Formula & Symmetry & System & Method & Remark & Result \\
\hline
Cs6CoZnCl10 & I-42m & -1.6% uniaxial strain along [110] & GGA-PBEsol & - & mean transverse strain ε_trans 0.404 % \\
GeSiO4 & Cmmm & +1% biaxial strain in the (001) plane & rigid-ion Morse (force field) & - & strain energy E_s 2.506 meV atom⁻¹; mean biaxial stress (tension positive) 4.408 GPa \\
monoclinic ordered In0.25Ga0.75As & No. 8 & - & GGA-PBEsol & - & mean As-site bond distance (CN = 4) 2.499 Å \\
hexagonal Na2OsSe4 & No. 189 & - & HSE & - & calculated bandgap 0.00 eV \\
tetragonal TaVN2 & No. 123 & P = 5 GPa & GGA-PBEsol & - & volume 9.5 Å^3/atom \\
trigonal Ta2Nb5VN8 & No. 156 & P = 12 GPa & GGA-PBE & - & calculated bandgap 0.00 eV \\
orthorhombic Pb2TiSnO6 & No. 25 & biaxial ε_∥ = +1.5%, (001) plane & GGA-PBEsol & - & electron band mass 0.55 m₀ \\
orthorhombic NbWSi2 & No. 47 & P = 3 GPa & r2SCAN+rVV10 & - & electronic DOS in a window of about ±0.2 eV centered on the Fermi energy 0.519 states/eV per atom; average v_F 6.909 10⁵ m/s \\
rhombohedral ordered YSc0.5Al0.5N2 & No. 166 & - & PET-OMAD-S (machine-learned potential) & - & compression modulus 184 GPa \\
InSb & Pmmn & -2.25% uniaxial strain along [100] & GGA-PBEsol & doubtful & average v_F 10.22 10⁵ m/s \\
tetragonal ZnSnO2 & No. 99 & P = 1.5 GPa & HSE06@PBE & - & calculated smallest valence-to-conduction band gap at the same k-point 2.322 eV \\
AlB7As8 & Pmm2 & - & rev-vdW-DF2 & - & hole effective mass m_h* harmonically averaged over directions 0.374 m₀ \\